Task: estimate the rev-vdW-DF2 result for the band of the O-H stretch of hydrogen-bonded OH bonded to Si (one mode per cell) at the reacting site after the step Ta-O-H* + HfCl4 → Ta-O-HfCl3* + HCl (earlier: TaCl5 binds at O-H and loses Cl as HCl, then H2O replaces the grafted group's Cl with OH, releasing HCl (four times)) on α-cristobalite SiO2(101) surface with 4.9 single silanol groups per nm² (slab model with a cell area of 1.6 nm²) (remark: not checked against measurements; the product may have lower forms).
Answer: IR intensity per cell with the field normal to the surface 210 km/mol

Task: estimate the B3LYP-D4/C-PCM with 12 explicit outer waters result for the monoanion [Mn(C4H3O6)(H2O)3]⁻ in water solution (octahedral, sextet, ligand bound by 1 alcohol O and 2 carboxyl O, protonated at alcohol O; ligand, in any protonation state: L-tartrate).
Answer: average manganese–alcohol O bond length 2.123 Å, mean manganese–carboxyl oxygen bond length 2.204 Å, ⟨r(Mn–OH2)⟩ 2.255 Å, no. of H-bonds donated to outer H₂O 6 and number of solute–outer water hydrogen bonds with the solute as acceptor 9

Q: What does r²SCAN with HSE06 band edges give for Bi on Al's site in GaAl7N8 (Cm) (an ordered alloy, on the 4b site with 4 N neighbours at a mean 1.89 Å) (remark: spin-orbit coupling matters here, and is left out; the host's gap may be too narrow)?
A: The double donor level (2+/+) above Ev is 1.76 eV, the double donor level (2+/+) below Ec is 3.47 eV, the donor level (+/0) above Ev is 2.58 eV, the donor level (+/0) below Ec is 2.64 eV, the acceptor level (0/−) above Ev is 4.84 eV and the acceptor level (0/−) below Ec is 0.39 eV.

Task: estimate the CCSD(T)//ωB97X-D3(BJ) result for the gas-phase reaction of Ru(CH2CHCH2)2 with NH3 giving the oxidative-addition product RuH(CH2CHCH2)2(NH2) (remark: the same calculation in ωB97M-V missed its lab check on activation energies; its basis overbinds saddles with such heavy atoms, so the barrier is probably too low).
Answer: enthalpy of the singlet transition state relative to the separated reactants at 298 K -2.9 kJ/mol

Task: estimate the PBE0-D3(BJ)//ωB97X-D3(BJ) result for the exchange reaction GaF3(g) + SiCl4(g) → GaClF2(g) + SiCl3F(g) (remark: not checked against measurements).
Answer: enthalpy of the singlet transition state relative to the separated reactants at 298 K -10.1 kJ/mol

Q: What does DFT (r2SCAN) give for an Ag atom occupying an In lattice site (Ag_In) in ZnInGaO4 (R3m) (ordered configuration, charge state 0, spin S = 2/2)?
A: The Ag–O distance to the 6 nearest O neighbors is 2.21 Å and the spring constant along the Ag–O axis for each of the 6 nearest O atoms is 4.1 eV/Å².

Task: estimate the rev-vdW-DF2//r²SCAN+rVV10 result for the removal of one surface atom as Ag(g) on N adsorbed on clean Ag(111), coverage 13.9 nm⁻² (in-plane supercell area: 0.86 nm2) (remark: not checked against measurements; a rebuilt layer, which a real surface needn't reach; an upper bound; the slab may be too thin).
Answer: ΔE_rem (minimum over sites found, any ligands supplied by the surface) 3.56 eV

Q: What does CCSD(T)//ωB97X-D3(BJ) give for the dipolar dissociation (DD) channel e⁻ + Fe(O2CH)2 → [O2CH]⁻ + [Fe(O2CH)]⁺ + e⁻ (gas phase) (remark: not checked against measurements)?
A: The thermochemical reaction threshold ΔE(0 K) is 9.02 eV.

Q: What does HSE06 ΔSCF on r²SCAN geometries give for a random atom in amorphous In-Zn-O with In:Zn = 2:1 (free of defects) (remark: not checked against measurements; a learned potential made the glass)?
A: The average In 3d binding energy shift of 16 sites with respect to the In average in the defect-free film is -0.06 eV, the In 3d core-level binding energy shift relative to the In average in the defect-free film (minimum over 16 sites) is -0.41 eV, the ΔBE(In 3d) relative to the In mean in the defect-free film (max of 16 sites) is 0.61 eV, the dispersion (1 s.d.) of indium 3d core-level shifts among 16 sites is 0.28 eV, the In 3d BE shift vs. the defect-free film's In mean (average of the 3 sites with 5 O as bonded neighbors) is 0.11 eV and the In 3d BE shift vs. the defect-free film's In mean (average of the 12 sites with 6 O as bonded neighbors) is -0.16 eV.

Q: What does RPBE ΔSCF on r²SCAN+rVV10 geometries give for a surface Rh atom (bonded to 9 Rh, and to C of the adsorbate; 0.1 Å above the adsorbate-free surface's top heavy atom) beside intact adsorbed CoCp2 on pristine rhodium (111) substrate (coverage 1.01 × 10¹⁴ cm⁻²) (remark: its lab check passed, but had no case like this; partly dissociated, with a bond stretched by over 18%; includes a rearrangement of the slab)?
A: The EB(Rh 3d5/2) (EF = 0, calibrated to one experimental line) is 307.02 eV and the XPS chemical shift of Rh 3d5/2 from the substrate component is -0.20 eV.

Task: estimate the HSE06 on r²SCAN geometries result for an ordered alloy formed by replacing 1 out of every 4 Al atoms with B in AlN (P6_3mc) (wurtzite-type Al3BN4, charge-neutral Cm cell, B ordered in full (0001) layers, (10-10)[-12-10] shear with the remaining stresses relaxed to zero) (remark: the cell distorts with no load, and only one orientation of that was followed; B has broken a bond, so the cell is no longer wurtzite; on a coarse k-mesh that may miss the band edges).
Answer: HOMO–LUMO gap at the maximum r2SCAN stress (zero if the dopant introduces carriers) 2.46 eV

Task: estimate the DFT (r2SCAN) result for a Ba atom occupying a Zr lattice site (Ba_Zr) in monoclinic ZrO2 (P2_1/c) (spin-polarized, total moment 0 μB at charge state 0 and 1 μB at charge state -1) (remark: one charge is never the lowest (negative U)).
Answer: generalised configuration coordinate offset ΔQ between the 0 and -1 charge states 4.70 amu^½ Å and peak atomic displacement for the 0/-1 charge-state pair 0.52 Å

Task: estimate the LDA on r²SCAN+rVV10 geometries result for a shorted metal-ferroelectric-metal structure of Pca2_1 Hf0.5Zr0.5O2(001) with Cu(110) as top and bottom electrodes (single-domain ordered-alloy film of 8 cation layers, abrupt interfaces, fcc-Cu coherently strained to the film, cubic fluorite as the polarization reference) (remark: the same calculation in r2SCAN+rVV10 missed its lab check; includes any change in the interface's bonding).
Answer: electron barrier change ΔΦn upon polarization switching (away from the electrode minus toward it) -0.42 eV

Q: What does DFT (r2SCAN) give for an In atom (bonded to 6 O; 2.86 Å from the defect) at interstitial H (charge +1; as a hydroxyl; nearest metals Zn at 2.3 Å, Ga at 2.6 Å, Ga at 2.7 Å, In at 2.9 Å and Zn at 2.9 Å) in non-crystalline In–Ga–Zn oxide with [In]:[Ga]:[Zn] = 1:1:4 (remark: such values missed their lab check, which had only other elements; a learned potential made the glass)?
A: The C_Q(¹¹⁵In) is 69 MHz and the quadrupolar asymmetry parameter ηQ is 0.43.

Q: What does r²SCAN+rVV10//rev-vdW-DF2 give for the surface reaction SiH3Cl* → SiH2Cl* + H* over Si-terminated CoSi2(111) with a preadsorbed ethylcyclopentadienyl density of 3.4 per nm² (periodic surface cell of 1.49 square nanometres) (remark: the same calculation in rev-vdW-DF2 missed its lab check on clean surfaces' barriers; the layer has a lower arrangement that the search missed; the clean surface's cell may differ in width; DFT didn't follow the whole path; the clean surface's value is doubtful; it binds differently on the clean surface)?
A: The difference in gas-referenced transition-state energy between the covered and clean surfaces (covered − clean) is 0.92 eV.

Task: estimate the DFT (r2SCAN) result for Nb on W's site in W2C (P-31m) (remark: not checked against measurements).
Answer: Nb impurity formation energy, referenced to bulk Nb and bulk W -1.13 eV

Q: What does DFT (r2SCAN) give for a Si atom occupying a Ga lattice site adjacent to a Ti atom occupying a Ga lattice site (Si_Ga–Ti_Ga) in β-Ga2O3 (charge +1, at a 4-fold site of Ga and a 6-fold site of Ga, Cs symmetry, local vibrational mode: the highest of 4) (remark: its lab check passed, but had no case like this)?
A: The harmonic wavenumber ν̃ is 893 cm-1 and the wavenumber ν̃ in the harmonic approximation (Si-30 replacing Si-28 on the defect's Si site) is 881 cm-1.

Q: What does RPBE on r²SCAN geometries give for substitutional beryllium on an zirconium site in a-Zr41Si11N48 (mean value over the sites sampled) (remark: not checked against measurements; a learned potential made the glass)?
A: The energy of substitution with Be and Zr chemical potentials taken from the bulk elements is 1.84 eV.

Task: estimate the LAK on r²SCAN geometries result for the Ia-3 phase of In2O3 with iodine incorporated at 1.04% of its oxygen sites (4.8×10²⁰ dopants per cm³) (regularly spaced neutral dopants, constrained to the pristine r2SCAN cell, no SO coupling) (remark: not checked against measurements).
Answer: v_doped/v_undoped (band velocity at the Fermi surface, supercell folding corrected) 0.99, band-unfolding weight on the Fermi surface 97 %, proportion of the band's wavefunction weight on I sites at E = EF 0.8 % and projected weight of the undoped band on the atom to be replaced, at the Fermi surface 0.4 %

Task: estimate the G0W0@r²SCAN + r²SCAN relaxation energies result for a Pt atom occupying a Zr lattice site (Pt_Zr) in ordered Hf0.5Zr0.5O2 (P-1) (chemically ordered alloy) (remark: spin-orbit coupling matters here, and is left out; less sure for a partly filled d or f shell; an unsure finite-size correction; the host's gap may be too narrow; not converged with the cell's size; not checked against measurements).
Answer: transition level (2−/4−) above Ev 4.81 eV

Q: What does DFT (r2SCAN) give for vacancy-mediated migration of Hf in NiSi2 (Fm-3m) (occupying the Ni lattice site, associated with a missing Ni atom)?
A: The Bader atomic charge of hafnium in the transition-state configuration is 1.25 e, the μ(Hf) at the transition state is 0 μB, the V_rel (saddle point) is 13.5 Å^3, the shortest Hf-Si interatomic distance at the saddle point is 2.52 Å and the shortest Hf-Ni interatomic distance at the saddle point is 2.75 Å.

Task: estimate the hybrid DFT (HSE06) result for a C atom occupying an O lattice site adjacent to a Ti atom occupying a Hf lattice site (C_O–Ti_Hf) in o-HfO2 (Pca2_1) (charge +1, spin 1/2, on the O site with 3 Hf at a mean 2.10 Å, about C1 symmetry, nucleus: Hf with 7 O at 2.04 to 2.42 Å, 3.23 Å from the atom with the most spin) (remark: hardly checked against measurements for such a metal; this charge is never the stable one; the electron may be partly the host's own; the isotropic part lacks core polarization).
Answer: ¹⁷⁷Hf isotropic hyperfine parameter a_iso 24.4 MHz and ¹⁷⁷Hf anisotropic hyperfine parameter b (A∥ = a + 2b) 1.42 MHz

Q: What does DFT (r2SCAN) give for As on a lattice site adjacent to a H interstitial defect (As_C–H_i) in cubic diamond (C) (total magnetic moment 1 μB for q = +1 and 0 μB for q = 0, metastable configuration at q = 0) (remark: the pair isn't bound at some charges; such values missed their lab check)?
A: The reorganisation energy λ for q = +1, starting at the q = 0 equilibrium geometry is 0.20 eV, the Huang–Rhys factor in charge state +1, starting from the geometry of charge state 0 is 2.1, the accepting-mode phonon energy ħΩ for charge state +1, along the +1/0 configuration coordinate is 97 meV, the reorganisation energy λ for q = 0, starting at the q = +1 equilibrium geometry is 0.22 eV, the Huang–Rhys factor in charge state 0, starting from the geometry of charge state +1 is 2.4 and the accepting-mode phonon energy ħΩ for charge state 0, along the +1/0 configuration coordinate is 92 meV.

Q: What does PBEsol ΔSCF on r²SCAN geometries give for a N atom occupying a P lattice site adjacent to a P monovacancy (N_P–V_P) in cubic GaP (charge -1, atom: P with 4 Ga at 2.34 to 2.44 Å, 3.8 Å from the defect) (remark: such values missed their lab check, which had only other elements; one k-point can split like atoms by about 0.3 eV)?
A: The binding-energy shift of the P 2p photoemission peak from its position in the defect-free material is -0.46 eV.

Q: What does DFT-PBEsol give for Th diffusion along the Σ9 (221)[1-10] symmetric tilt grain boundary in fcc Ir (remark: the same calculation in r2SCAN missed its lab check)?
A: The migration barrier of the Th_Ir–V_Ir complex in the [1-10] direction is 3.45 eV and the migration barrier of the Th_Ir–V_Ir complex in the [11-4] direction is 4.62 eV.

Q: What does DFT (r2SCAN) give for Si-site P complexed with H in the vicinity of the interface between SiO2 and basal-plane 4H-SiC (5.8 Å inside 4H-SiC from interface 1, SiO2/4H-SiC on the (0001) Si face) (remark: one site in one model; the passivant doesn't stay bonded at the defect; not checked against measurements)?
A: The H trapping energy relative to the H interstitial 7.0 Å into 4H-SiC (positive = bound), EF = EV of 4H-SiC is -0.38 eV, the binding energy (positive if bound) relative to interstitial H 7.0 Å into the 4H-SiC, Fermi level at mid-gap of 4H-SiC is 0.24 eV and the E_bind(H) w.r.t. H_i 7.0 Å into 4H-SiC, positive if bound, EF at CBM(4H-SiC) is 0.42 eV.

Task: estimate the r²SCAN + T-matrix and Boltzmann transport result for a Co atom occupying a B lattice site (Co_B) in c-BN (neutral defect with 2 unpaired electrons, concentration 1 × 10²⁰ cm⁻³, T = 300 K, RTA) (remark: this method missed its lab check; leaves out scattering by the defect's spin or reorientation; rough, as its electronic state depends on the k-points; the force constants are rough).
Answer: frequency below which phonons carry 50% of the heat 9.9 THz and phonon mean free path (MFP) at which cumulative κ reaches 50% of the total 73 nm

Task: estimate the optB88-vdW//rev-vdW-DF2 result for Al(CH3CH(CH2)CH3)3 adsorbed on Al/Sc-terminated Al3Sc(111) precovered with 2.0 (MeCp) per nm² (periodic surface cell of 2.03 square nanometres) (remark: the same calculation in rev-vdW-DF2 missed its lab check on clean surfaces).
Answer: adsorption energy (negative values indicate binding) -1.65 eV

Q: What does rev-vdW-DF2 give for a single Hf adatom on bare TiN(111), ending in Ti (remark: the program warned about an electronic state)?
A: The distance to the closest Ti atom at the transition state for the easiest surface hop is 2.57 Å, the hTS of the easiest hop (zero at the clean surface's outermost atom) is 2.13 Å, the q_Bader at the saddle point of the easiest hop is -0.23 e and the Hirshfeld spin moment (absolute value) of the diffusing adatom at the top of the lowest hopping barrier is 0.80 μB.

Task: estimate the DFT-PBEsol result for a 6-atom Sn cluster on bare RuO2(110) (unreacted with the surface) (remark: the same calculation in r2SCAN+rVV10 missed its lab check; a larger cell may hold a lower, longer shape; the slab's magnetism may be an artefact; the flat form isn't level).
Answer: energy change on going from the flat-lying to the heaped or upright form 0.93 eV

Q: What does DFT (r2SCAN) give for a N interstitial defect adjacent to an Al monovacancy (N_i–V_Al) in Pd2Al3 (P-3m1) (empty 1a site of the Al sublattice) (remark: not checked against measurements; a lower pair with a displaced host atom isn't counted; only metastable, as the same atoms are lower as a pair)?
A: The E_f − E_f,min for N sites, Pd-rich limit bounded by zero native defect formation energy is 2.06 eV, the E_f − E_f,min for N sites, Al-rich limit bounded by zero native defect formation energy is 3.46 eV and the formation energy relative to the most stable N site, at the midpoint of the chemical potential range is 2.58 eV.

Q: What does RPBE give for a platinum adatom on aluminum (110) (remark: the same calculation in r2SCAN+rVV10 missed its lab check on metal adatoms; the adatom is metastable, as it's lower once it enters or rearranges the surface)?
A: The adsorption energy relative to the free atom (negative = bound) is -6.722 eV.